First-principles data

formula	method	remark	result
magnesium-doped GaAs with a dopant concentration of 10^18.1 cm⁻³, annealed at 600 °C after growth at 800 °C, an anion share of 0.4 and a hydrogen partial pressure of 10^−4 bar	our DFT code (r²SCAN)	-	log10 of the p-type carrier density in 1/cm³ 18.07; supersaturation expressed as a chemical potential difference -0.508 eV
10^19.6 cm⁻³ Be-doped GaP from growth at 1000 °C and anion share 0.69	HSE (33% exact exchange) defect energies in mass action	-	log10 of the p-type carrier density in 1/cm³ 19.51; compensating charge density (log10 of the value in cm⁻³) 18.55; supersaturation expressed as a chemical potential difference 0.288 eV
900 °C-annealed ZnTe with a MgTe content of 6% and lithium doping of 10^18.7 cm⁻³ (growth conditions: 925 °C, anion share 1, 10^−2.5 bar hydrogen)	VASP (PBEsol with hybrid band edges)	-	log10 of the p-type carrier density in 1/cm³ 18.17
Ge, doped with 10^19.4 cm⁻³ Ga and 10^20 cm⁻³ Sn, grown at 610 °C with 10^0 bar of hydrogen	our DFT code (r²SCAN)	-	log10 of the p-type carrier density in 1/cm³ 19.40; acceptor level above the valence band maximum 0.00847 eV
10^18.41 cm⁻³ Na-doped SnS from growth at 300 °C and anion share 1	VASP (PBEsol with hybrid band edges)	-	log10 of the p-type carrier density in 1/cm³ 18.52; acceptor level above the valence band maximum 0.00140 eV; supersaturation expressed as a chemical potential difference -0.302 eV
4H-SiC, doped with 10^20.4 cm⁻³ Al, grown at 2200 °C with anion share 1	VASP (PBEsol)	-	log10 of the p-type carrier density in 1/cm³ 20.40; acceptor level above the valence band maximum 0.160 eV; compensating charge density (log10 of the value in cm⁻³) 16.81; supersaturation expressed as a chemical potential difference -0.298 eV
Si–27% Ge alloy with aluminum doping of 10^20.2 cm⁻³, grown at 600 °C under a hydrogen partial pressure of 10^−1 bar and post-annealed at 300 °C	VASP (PBEsol with hybrid band edges)	-	log10 of the p-type carrier density in 1/cm³ 20.02; supersaturation expressed as a chemical potential difference 0.576 eV
Ge:Ga ([Ga] = 10^18.1 cm⁻³) grown at 575 °C	VASP (PBEsol with hybrid band edges)	-	log10 of the p-type carrier density in 1/cm³ 18.10; supersaturation expressed as a chemical potential difference -0.848 eV
niobium-doped WS2 with a dopant concentration of 10^20.5 cm⁻³, annealed at 475 °C after growth at 1100 °C, an anion share of 0.8 and a hydrogen partial pressure of 10^−1.5 bar	VASP (PBEsol)	hydrogen from H2 or its compound with the anion, whichever gives it the lower chemical potential	log10 of the p-type carrier density in 1/cm³ 20.50; acceptor level above the valence band maximum 0.110 eV; log₁₀ solid solubility (cm⁻³) 20.93; supersaturation expressed as a chemical potential difference -0.327 eV
10^19.95 cm⁻³ Na-doped SnSe from growth at 700 °C and anion share 1	HSE (33% exact exchange) defect energies in mass action	-	log10 of the p-type carrier density in 1/cm³ 20.07; log₁₀ solid solubility (cm⁻³) 20.07; supersaturation expressed as a chemical potential difference -0.0423 eV
Si:Ga ([Ga] = 10^18.9 cm⁻³) grown at 1000 °C	VASP (PBEsol with hybrid band edges)	-	log10 of the p-type carrier density in 1/cm³ 18.90; compensating charge density (log10 of the value in cm⁻³) 12.84
10^17 cm⁻³ Be-doped GaP from growth at 900 °C and anion share 0	VASP (PBEsol)	-	log10 of the p-type carrier density in 1/cm³ 16.98; acceptor level above the valence band maximum 0.0392 eV; log₁₀ solid solubility (cm⁻³) 19.99; supersaturation expressed as a chemical potential difference -1.11 eV
10^19.55 cm⁻³ Be-doped BP from growth at 1100 °C and anion share 0.2	our DFT code (r²SCAN)	-	log10 of the p-type carrier density in 1/cm³ 19.55; acceptor level above the valence band maximum 0.0727 eV; supersaturation expressed as a chemical potential difference 0.0453 eV
beryllium-doped GaP containing 26 mol% GaAs, with a dopant concentration of 10^17.18 cm⁻³, grown at 900 °C and anion share 0	our DFT code (r²SCAN)	-	log10 of the p-type carrier density in 1/cm³ 17.15; acceptor level above the valence band maximum 0.0343 eV; supersaturation expressed as a chemical potential difference -0.920 eV
GaSb, doped with 10^20.21 cm⁻³ Zn, grown at 700 °C with anion share 0.61	our DFT code (r²SCAN)	-	log10 of the p-type carrier density in 1/cm³ 20.21; acceptor level above the valence band maximum 0.0106 eV; compensating charge density (log10 of the value in cm⁻³) 14.62; supersaturation expressed as a chemical potential difference -0.439 eV
niobium-doped WS2 containing 20 mol% MoS2, with a dopant concentration of 10^20.6 cm⁻³, grown at 700 °C and anion share 0.8	our DFT code (r²SCAN)	-	log10 of the p-type carrier density in 1/cm³ 20.60; supersaturation expressed as a chemical potential difference 0.000785 eV
WSe2, doped with 10^20.6 cm⁻³ Nb, grown at 1025 °C with anion share 1	VASP (PBEsol with hybrid band edges)	-	log10 of the p-type carrier density in 1/cm³ 20.60; log₁₀ solid solubility (cm⁻³) 20.42; supersaturation expressed as a chemical potential difference 0.105 eV
cadmium-doped GaSe containing 30 mol% InSe, with a dopant concentration of 10^16.25 cm⁻³, grown at 460 °C and anion share 1	HSE06 defect energies in mass action	-	log10 of the p-type carrier density in 1/cm³ 15.61; compensating charge density (log10 of the value in cm⁻³) 12.64; supersaturation expressed as a chemical potential difference 0.326 eV
10^19.47 cm⁻³ Ta-doped MoS2 from growth at 1100 °C and anion share 0.6	VASP (PBEsol)	-	log10 of the p-type carrier density in 1/cm³ 19.00; log₁₀ solid solubility (cm⁻³) 21.03; supersaturation expressed as a chemical potential difference -1.02 eV
10^19.1 cm⁻³ Be-doped BAs from growth at 1400 °C and anion share 0.5	VASP (PBEsol with hybrid band edges)	-	log10 of the p-type carrier density in 1/cm³ 19.10; acceptor level above the valence band maximum 0.0474 eV; compensating charge density (log10 of the value in cm⁻³) 14.09; log₁₀ solid solubility (cm⁻³) 20.10; supersaturation expressed as a chemical potential difference -0.659 eV
10^19.5 cm⁻³ Be-doped GaAs from growth at 950 °C and anion share 0.5	HSE (33% exact exchange) defect energies in mass action	-	log10 of the p-type carrier density in 1/cm³ 19.50; compensating charge density (log10 of the value in cm⁻³) 15.39; log₁₀ solid solubility (cm⁻³) 20.22; supersaturation expressed as a chemical potential difference -0.361 eV
350 °C-annealed GaSb with an AlSb content of 40% and beryllium doping of 10^18.2 cm⁻³ (growth conditions: 400 °C, anion share 0.85, 10^−3 bar hydrogen)	our DFT code (r²SCAN)	-	log10 of the p-type carrier density in 1/cm³ 18.20; acceptor level above the valence band maximum 0.0177 eV; supersaturation expressed as a chemical potential difference -0.560 eV
CuI, doped with 10^18.5 cm⁻³ Li, grown at 350 °C with anion share 0.75	HSE (33% exact exchange) defect energies in mass action	-	log10 of the p-type carrier density in 1/cm³ 20.12; log₁₀ solid solubility (cm⁻³) 20.73; supersaturation expressed as a chemical potential difference -0.276 eV
10^17 cm⁻³ P-doped ZnTe from growth at 700 °C and anion share 0.1	VASP (PBEsol)	-	log10 of the p-type carrier density in 1/cm³ 17.38; compensating charge density (log10 of the value in cm⁻³) 12.12; log₁₀ solid solubility (cm⁻³) 20.05; supersaturation expressed as a chemical potential difference -1.06 eV
as-grown diamond (C) with 10^19.1 cm⁻³ B doping (growth temperature 1700 °C)	our DFT code (r²SCAN)	-	log10 of the p-type carrier density in 1/cm³ 17.93; acceptor level above the valence band maximum 0.244 eV; supersaturation expressed as a chemical potential difference -0.982 eV
beryllium-doped GaAs containing 40 mol% AlAs, with a dopant concentration of 10^17.6 cm⁻³, grown at 600 °C and anion share 0.5	VASP (PBEsol with hybrid band edges)	-	log10 of the p-type carrier density in 1/cm³ 17.52; supersaturation expressed as a chemical potential difference -0.425 eV
GaSe, doped with 10^17.45 cm⁻³ Cd, grown at 750 °C with anion share 1	VASP (PBEsol with hybrid band edges)	-	log10 of the p-type carrier density in 1/cm³ 16.45; compensating charge density (log10 of the value in cm⁻³) 16.71; log₁₀ solid solubility (cm⁻³) 17.33; supersaturation expressed as a chemical potential difference 0.0453 eV